*RuCl2(CO)3 → *RuCl(CO)3 + *Cl on Ru(0001) predosed with hydrogen to 9.8 atoms nm⁻², surface cell area 1.02 nm² / RPBE//rev-vdW-DF2 / E_TS − E_IS, with the adsorbed reactant as initial state: 0.06 eV / E_TS − E(gas-phase reactant): -1.42 eV / coverage-induced shift of the transition-state energy from its clean-surface value, both relative to the gas phase: 1.27 eV
AlCl3 adsorbed on Al/Ir-terminated IrAl(110) precovered with 2.9 PF3 per nm², 1.02 nm² cell / RPBE//rev-vdW-DF2 (remark: the same calculation in rev-vdW-DF2 missed its lab check on clean surfaces) / binding energy to the surface (negative if bound): -0.54 eV / adsorption energy penalty vs. the clean surface (positive = weaker binding): 0.54 eV
carbon (Fd-3m), C interstitial (C_i), spin-polarized, total moment 1 μB at charge state -1 and 0 μB at charge state -2, not the lowest-energy structure but a metastable one at charge state -1 / HSE06 hybrid DFT (remark: such energies were too low in their lab check) / vertical emission energy for radiative capture of an electron by the defect in charge state -1: 0.29 eV / vertical photoionization energy for electron emission from charge state -2: 0.43 eV / vertical luminescence energy for valence-band hole capture, initial defect charge -2: 4.86 eV / vertical hole photoionization energy of the defect in charge state -1: 5.01 eV
aqueous [In(C3H2O4)3]³⁻, octahedral, singlet, ligand bound by 6 carboxyl O; ligand, in any protonation state: malonate / B3LYP-D4/C-PCM with no outer waters / zero-point energy: 426.2 kJ mol⁻¹ / CN(In): 6
a free-standing (100) film of 6 cation layers cut from cubic (Fm-3m) HfO2, with 1 H2O taken up on each face per 25 Å² cell / r2SCAN+rVV10 (remark: not checked against measurements; the film left that phase as it relaxed, and what it became depends on the search) / effective coordination number (ECoN) of cation layer 1, counted from the surface (average of the two surfaces): 6.1 / effective coordination number (ECoN) of cation layer 2, counted from the surface (average of the two surfaces): 6.7 / effective coordination number (ECoN) of cation layer 3, counted from the surface (average of the two surfaces): 6.8
an extra C atom in amorphous TaC, in one cell, at the most stable site, with nearby atoms Ta 2.04, Ta 2.11, Ta 2.23, Ta 2.25, Ta 2.28 Å away / r2SCAN meta-GGA (remark: a learned potential made the glass) / ν_min of the three C modes (host fixed): 426 cm⁻¹ / C vibrational frequency (host atoms fixed, middle of three modes): 557 cm⁻¹ / wavenumber of the highest of three localised carbon modes in a rigid host: 825 cm⁻¹
Ga-Zn-O in the amorphous phase (Ga:Zn at. ratio 1:1), O atom (bonded to 2 Ga and 1 Zn; 2.82 Å from the defect) at an O vacancy holding one H (charge -1; as H on metal; the missing O was bonded to 1 Ga and 2 Zn; nearest metals Ga at 1.7 Å, Zn at 2.0 Å, Zn at 2.3 Å, Zn at 2.8 Å and Ga at 3.6 Å) / r2SCAN meta-GGA (remark: not checked against measurements; a learned potential made the glass; it may ionize in a larger cell; metals trap two of the electrons; without the cell's charged background, about 0.2 eV higher per unit of positive charge; with the core hole its sign may differ) / initial-state ΔBE(O 1s) vs. the O mean in the defect-free film: -0.13 eV / initial-state chemical shift of the O 1s XPS binding energy from the same atom's defect-free value: 0.00 eV
4H-SiC (P63mc), vanadium (V, which isn't a vacancy) on Si's site, 4H polytype, charge 0, spin 1/2, on the quasi-cubic site of Si, about Cs symmetry, nucleus: V with 4 C at 1.95 to 1.99 Å, part of the defect and with the most spin / DD-PBE0 on HSE06 geometries / ∫(ρ↑ − ρ↓) dV over the atom's Voronoi cell: 0.981 electrons